## α-cristobalite SiO2(101) with 4.9 single silanols per nm², band of the Si-O stretch of OH bonded to Si (mixed with the bend of OH bonded to Si; motion of the slab's own bonds; the higher in wavenumber of 2 such; one mode per cell) at the reacting site before the step O-H* + Ir(MeCp)(chd) → O-Ir(chd)* + MeCpH (chd = 1,3-cyclohexadiene), 1.6 nm² cell
r2SCAN+rVV10 results
remark: not checked against measurements
IIR per cell (E ⊥ surface): 0.5 km/mol